Computed values

Q: What does B2GP-PLYP-D3(BJ)//ωB97X-D3(BJ) give for the gas-phase dissociative ionization e⁻ + GeMe3(OiPr) → GeMe3⁺ + OiPr + 2 e⁻ (remark: not checked against measurements)?
A: The thermochemical threshold energy at 0 K is 10.40 eV.